First-principles data

scandium gallium indium nitride Sc₂GaIn₃N₆ (Cm, no. 8), (100) biaxial strain, ε∥ = -3%, ε⊥ = 0 by GGA-PBE (remark: doubtful) → electron effective mass 0.26 m0
Ba2TiNbO6 (P4/mmm), at 2.5 GPa by r²SCAN → density of electronic states g(E) within roughly 0.2 eV on either side of the Fermi level 0.196 states/eV per atom
barium zirconium tin oxide Ba₂ZrSnO₆ (P4/mmm, no. 123) by MACE-MPA-0+D3(BJ) (machine-learned potential) → incompressibility 147 GPa
intermetallic TaRuNi₂ (P4/mmm, no. 123) by GGA-PBE → min. optical phonon freq. at Γ (imag. as negative) 136.1 1/cm
Hg₅Se₄Te (Imm2, no. 44) by HSE (remark: doubtful: the step to a band edge, which was taken from another method's bands, may not hold here) → calculated band gap Eg 0.00 eV
cobalt copper telluride CoCuTe₄ (P2₁/c, no. 14), (001) biaxial strain, ε∥ = +3%, ε⊥ = 0 by GGA-PBEsol → density of electronic states g(E) within roughly 0.4 eV on either side of the Fermi level 0.451 states/eV per atom, strain energy per atom 21.07 meV atom⁻¹, mean biaxial stress (tension positive) 4.992 GPa
intermetallic TaIr₃ (Pm3̄m, no. 221), using the CrIr₃ cell parameters by GGA-PBEsol → mean nearest-neighbour distance 2.672 Å, mean distance between the tantalum site and the 12 closest atoms 2.672 Å
ScAlN2 (R3m), at 1.5 GPa by GGA-PBEsol → cell volume per atom 12.2 Å³ per atom
GeO₈Si₂Zr (P3, no. 143), at 8 GPa by r²SCAN → volume change -16.29 %
γ-CuTi, under biaxial strain of +2.25% in the (001) plane by GGA-PBEsol (remark: doubtful) → largest Ti–ligand distance in the first coordination shell 3.151 Å
intermetallic FePd₆Ag (P4/mmm, no. 123) by LDA → net spin moment 0.56 Bohr magnetons per atom
cadmium telluride CdTe by GGA-PBE → unit cell dimension a 6.619 Å, density ρ 5.497 g/cm3, mean nearest-neighbour distance 2.866 Å, shortest interatomic distance involving Cd 2.866 Å [measured: a = 6.481 Å (cubic), density 5.86 g/cm³ (cubic)]